| compound | symmetry | theory | lattice constant a [Å] | lattice constant b [Å] | lattice constant c [Å] |
|---|---|---|---|---|---|
| EuCdGeS4 | Ama2 | optB86b-vdW | 10.108 | 10.006 | 6.462 |